crystal; space group; case; functional; remark; result
Sc2InGaO6; R3; -1.2% biaxial strain in the (0001) plane; SevenNet-l3i5 (machine-learned potential); -; cell volume per atom 11.7 Å³ per atom
YRbOTe; #25; -2.25% biaxial strain in the (001) plane, other dimensions held; PBE; -; lowest zone-centre optic mode frequency (negative when imaginary) 44.14 1/cm
Sn2W2SeTe7; #156; -; PW91; doubtful: it includes the strain energy of another functional's geometry; formation energy from the elements -0.01 eV/atom
TlCsAs2F12; #2; -; MS2; doubtful: it includes the strain energy of another functional's geometry; formation energy from the elements -2.19 eV/atom